formula, symmetry, system, functional, remark, net magnetic moment [μB/atom]
TiIrCoAl, F-43m, -, r²SCAN-L, -, 0.25
antiperovskite Co4N, -, +2% uniaxial strain along [111], rSCAN, -, 1.35
FeIr7, Fm-3m, -, optB86b-vdW, not the ground state, 0.41
NiSbO2, C222_1, -, DFT (r2SCAN), -, 0.26
Mo2MnVPt4, Cmmm, on the lattice of Ta2MnVPt4, DFT (r2SCAN), doubtful, 0.33
CrRh3, Pm-3m, -, WC, -, 0.33
VMoSSe3, P3m1, on the lattice of NbMoSSe3, HSE06+D3(BJ), -, 0.17
VSn2Se4Te2, C2/m, -, DFT-LDA, not the ground state, 0.06